Computed values

formula; system; method; remark; result
adlayer of RuCp on Al-terminated RuAl(100); 1.61 nm² cell; r²SCAN+rVV10//rev-vdW-DF2; "not checked against measurements; a forced packing, past saturation; the program warned about an electronic state"; average formation energy per adsorbate with respect to solid Ru, CH₄ gas and H₂ gas, 5.6 adsorbates/nm² 7.46 eV
gas-phase electron-impact dissociative ionization e + Rh(NH₂)₃ → Rh(NH₂)₂⁺ + NH₂ + 2e; -; B2GP-PLYP-D3(BJ)//ωB97X-D3(BJ); "not checked against measurements; a ground state's spin is unsure"; thermodynamic threshold energy at 0 K 10.99 eV
amorphous InGaZnO4 of low density (5.53 g/cm³); "Zn atom (with a share of the trapped electrons; neighbours O at 1.95, 1.99 and 2.11 Å; nearest metal Zn at 2.52 Å; 2.46 Å from the defect) at an O vacancy holding one H (charge -1; as H on metal; the missing O was bonded to 1 Ga and 3 Zn; nearest metals Zn at 2.0 Å, Ga at 2.2 Å, Zn at 2.5 Å, Zn at 2.5 Å and Zn at 2.7 Å)"; HSE06 ΔSCF on r²SCAN geometries; "not checked against measurements; a learned potential made the glass; it may ionize in a larger cell; metals trap two of the electrons, and in HSE06 such forms are almost never as stable as charge +1; without the cell's charged background, about 0.2 eV higher per unit of positive charge"; Zn 2p core-level binding energy shift relative to the Zn average in the defect-free film -0.76 eV
the reaction NiI2* → NiI* + I* on Ni-terminated δ-Ni2Si(100) (axes b < a < c); -; rev-vdW-DF2; "this method missed its lab check; no saddle, as the path falls straight to the products; the top lies below the separated reactants or products"; maximum energy along the proposed reaction path, relative to the adsorbed reactant -0.10 eV